formula  system  method  remark  Bader atomic charge Q of the attacked hafnium centre [e]  Bader charge on the leaving O atom [e]
glassy HfO2  reaction Hf-O + H2S → Hf-SH + H-O of one molecule with one Hf-O bond, at one 2.01 Å bond picked as typical, with the attacked Hf bonded to 5 O, and the leaving O to 3 Hf at angles of 104° and 137° to the bond, before the molecule comes  r²SCAN+rVV10  a learned potential made the glass  2.60  -1.30